Simulation summary

Within r²SCAN, NbCa<sub>2</sub>N<sub>3</sub> in C2/c, no. 15 is found to have a strongest infrared line of 596 cm-1, a strongest infrared line's intensity of 2096 km/mol, a total infrared intensity of 9392 km/mol and a highest polar longitudinal frequency of 784 cm-1.

Within r2SCAN and HSE06, Y2IrO6 in P21/c is found to have a strongest infrared line of 581 cm-1, a strongest infrared line's intensity of 1086 km/mol, a total infrared intensity of 9070 km/mol and a highest polar longitudinal frequency of 733 cm-1.

Within r²SCAN, CuAgBaS<sub>2</sub> in Cmme, no. 67 is found to have a strongest infrared line of 110 cm-1, a strongest infrared line's intensity of 383 km/mol, a total infrared intensity of 1277 km/mol and a highest polar longitudinal frequency of 385 cm-1.

Within r2SCAN+U and HSE06, FeSrF<sub>4</sub> in I4/mcm, no. 140 is found to have a strongest infrared line of 420 cm-1, a strongest infrared line's intensity of 339 km/mol, a total infrared intensity of 1351 km/mol and a highest polar longitudinal frequency of 531 cm-1.

CoB<sub>4</sub>O<sub>7</sub> in Cmcm, no. 63 was studied in r2SCAN+U and HSE06, where its strongest infrared line equals 873 cm-1, its strongest infrared line's intensity equals 2037 km/mol, its total infrared intensity equals 12022 km/mol and its highest polar longitudinal frequency equals 1347 cm-1.

CdK<sub>2</sub>O<sub>2</sub> in Pbcn, no. 60 was studied in r²SCAN, where its strongest infrared line equals 321 cm-1, its strongest infrared line's intensity equals 583 km/mol, its total infrared intensity equals 1815 km/mol and its highest polar longitudinal frequency equals 478 cm-1.

Within r2SCAN and PBEsol+U, ZrMnSr<sub>2</sub>S<sub>5</sub> in Cmc2<sub>1</sub>, no. 36 is found to have a strongest infrared line of 140 cm-1, a strongest infrared line's intensity of 1024 km/mol, a total infrared intensity of 4518 km/mol and a highest polar longitudinal frequency of 359 cm-1.

AlGa<sub>4</sub>CuTe<sub>8</sub> in P-42m, no. 111 was studied in r2SCAN+rVV10 and r2SCAN, where its strongest infrared line equals 205 cm-1, its strongest infrared line's intensity equals 645 km/mol, its total infrared intensity equals 2489 km/mol and its highest polar longitudinal frequency equals 323 cm-1.

TiGaSbO<sub>6</sub> in P4<sub>2</sub>nm, no. 102 was studied in r²SCAN, where its strongest infrared line equals 257 cm-1, its strongest infrared line's intensity equals 2176 km/mol, its total infrared intensity equals 11294 km/mol and its highest polar longitudinal frequency equals 794 cm-1.

Within r2SCAN+U, LaCoSeO6 in P312 is found to have a strongest infrared line of 502 cm-1, a strongest infrared line's intensity of 3096 km/mol, a total infrared intensity of 6280 km/mol and a highest polar longitudinal frequency of 743 cm-1.

Within r²SCAN, Sn<sub>2</sub>Ag<sub>3</sub>Si<sub>3</sub>P<sub>6</sub> in I-43m, no. 217 is found to have a strongest infrared line of 473 cm-1, a strongest infrared line's intensity of 1377 km/mol, a total infrared intensity of 3759 km/mol and a highest polar longitudinal frequency of 479 cm-1.

Within r²SCAN, RbAuO in I4/mmm is found to have a strongest infrared line of 529 cm-1, a strongest infrared line's intensity of 402 km/mol, a total infrared intensity of 566 km/mol and a highest polar longitudinal frequency of 565 cm-1.

MnBiSe<sub>2</sub>I in C2/m, no. 12 was studied in r2SCAN+rVV10 and PBEsol+U, where its strongest infrared line equals 102 cm-1, its strongest infrared line's intensity equals 403 km/mol, its total infrared intensity equals 1459 km/mol and its highest polar longitudinal frequency equals 216 cm-1.

LaBSe<sub>3</sub> in Pna2<sub>1</sub>, no. 33 was studied in r²SCAN, where its strongest infrared line equals 702 cm-1, its strongest infrared line's intensity equals 426 km/mol, its total infrared intensity equals 1960 km/mol and its highest polar longitudinal frequency equals 765 cm-1.

Within r2SCAN+rVV10 and r2SCAN, RbPbPS4 in P212121 is found to have a strongest infrared line of 544 cm-1, a strongest infrared line's intensity of 432 km/mol, a total infrared intensity of 2142 km/mol and a highest polar longitudinal frequency of 587 cm-1.

SnTl<sub>2</sub>Cl<sub>6</sub> in Fm-3m, no. 225 was studied in r2SCAN+rVV10 and r2SCAN, where its strongest infrared line equals 315 cm-1, its strongest infrared line's intensity equals 526 km/mol, its total infrared intensity equals 1186 km/mol and its highest polar longitudinal frequency equals 332 cm-1.

Within r2SCAN+U and HSE06, Na<sub>2</sub>UO<sub>5</sub>B in Cmcm, no. 63 is found to have a strongest infrared line of 1317 cm-1, a strongest infrared line's intensity of 2172 km/mol, a total infrared intensity of 7372 km/mol and a highest polar longitudinal frequency of 1440 cm-1.

Ti<sub>3</sub>O<sub>3</sub>N<sub>2</sub> in Cmcm, no. 63 was studied in r²SCAN, where its strongest infrared line equals 410 cm-1, its strongest infrared line's intensity equals 7609 km/mol, its total infrared intensity equals 19634 km/mol and its highest polar longitudinal frequency equals 839 cm-1.

Within r2SCAN+U and HSE06, In<sub>2</sub>Co<sub>2</sub>O<sub>7</sub> in I4<sub>1</sub>/amd, no. 141 is found to have a strongest infrared line of 639 cm-1, a strongest infrared line's intensity of 2938 km/mol, a total infrared intensity of 8959 km/mol and a highest polar longitudinal frequency of 724 cm-1.

Within r²SCAN, Al<sub>7</sub>BN<sub>8</sub> in Cm, no. 8 is found to have a strongest infrared line of 732 cm-1, a strongest infrared line's intensity of 3012 km/mol, a total infrared intensity of 17753 km/mol and a highest polar longitudinal frequency of 959 cm-1.

Within r2SCAN+rVV10 and r2SCAN, Ag2CdSnSe2S2 in C2 is found to have a strongest infrared line of 332 cm-1, a strongest infrared line's intensity of 335 km/mol, a total infrared intensity of 1586 km/mol and a highest polar longitudinal frequency of 349 cm-1.

Within r2SCAN+U and HSE06, Sn<sub>2</sub>NiF<sub>6</sub> in C2/c, no. 15 is found to have a strongest infrared line of 313 cm-1, a strongest infrared line's intensity of 403 km/mol, a total infrared intensity of 2856 km/mol and a highest polar longitudinal frequency of 521 cm-1.

SrGe3Se4 in Pm was studied in r2SCAN+rVV10 and r2SCAN, where its strongest infrared line equals 149 cm-1, its strongest infrared line's intensity equals 595 km/mol, its total infrared intensity equals 2388 km/mol and its highest polar longitudinal frequency equals 254 cm-1.

Sc<sub>2</sub>C<sub>3</sub>N<sub>6</sub> in C2/m, no. 12 was studied in r²SCAN, where its strongest infrared line equals 2102 cm-1, its strongest infrared line's intensity equals 12095 km/mol, its total infrared intensity equals 19824 km/mol and its highest polar longitudinal frequency equals 2265 cm-1.

Within r2SCAN and HSE06, KPuO<sub>5</sub>C in P6<sub>3</sub>/mmc, no. 194 is found to have a strongest infrared line of 1480 cm-1, a strongest infrared line's intensity of 2259 km/mol, a total infrared intensity of 4131 km/mol and a highest polar longitudinal frequency of 1543 cm-1.

Within r2SCAN+rVV10 and r2SCAN, COS in R3m, no. 160 is found to have a strongest infrared line of 2046 cm-1, a strongest infrared line's intensity of 1488 km/mol, a total infrared intensity of 1509 km/mol and a highest polar longitudinal frequency of 2135 cm-1.

Within r2SCAN and HSE06, Ca11Mn2N10 in Cm is found to have a strongest infrared line of 591 cm-1, a strongest infrared line's intensity of 3230 km/mol, a total infrared intensity of 25161 km/mol and a highest polar longitudinal frequency of 886 cm-1.

Ta<sub>2</sub>NiTe<sub>2</sub>O<sub>10</sub> in P-1, no. 2 was studied in r2SCAN+U and HSE06, where its strongest infrared line equals 622 cm-1, its strongest infrared line's intensity equals 1952 km/mol, its total infrared intensity equals 16646 km/mol and its highest polar longitudinal frequency equals 881 cm-1.

Cr<sub>2</sub>CoSe<sub>3</sub>S in Cm, no. 8 was studied in r2SCAN and HSE06, where its strongest infrared line equals 306 cm-1, its strongest infrared line's intensity equals 284 km/mol, its total infrared intensity equals 1538 km/mol and its highest polar longitudinal frequency equals 346 cm-1.

GeP<sub>2</sub>Se<sub>6</sub> in R3, no. 146 was studied in r2SCAN+rVV10 and r2SCAN, where its strongest infrared line equals 424 cm-1, its strongest infrared line's intensity equals 795 km/mol, its total infrared intensity equals 2155 km/mol and its highest polar longitudinal frequency equals 471 cm-1.

Within r2SCAN and HSE06, Sr5V3O13 in P63/m is found to have a strongest infrared line of 799 cm-1, a strongest infrared line's intensity of 5520 km/mol, a total infrared intensity of 12550 km/mol and a highest polar longitudinal frequency of 916 cm-1.

Within r²SCAN, Ba8Bi4O17 in P1 is found to have a strongest infrared line of 250 cm-1, a strongest infrared line's intensity of 1776 km/mol, a total infrared intensity of 23013 km/mol and a highest polar longitudinal frequency of 621 cm-1.